Computed values

Compound & Space group & Case & Method & Seebeck coefficient at 300 K and a carrier concentration of 1e+18 cm⁻³ [uV/K] & Seebeck coefficient at 300 K and a carrier concentration of 1e+19 cm⁻³ [uV/K] & Seebeck coefficient at 300 K and a carrier concentration of 1e+20 cm⁻³ [uV/K] & Seebeck coefficient at 300 K and a carrier concentration of 1e+21 cm⁻³ [uV/K] \\
\hline
LaCuS$_2$ & P2$_1$/c & positive charge carriers (holes) & HSE06 + spin-orbit coupling & 445 & 251 & 94 & 42 \\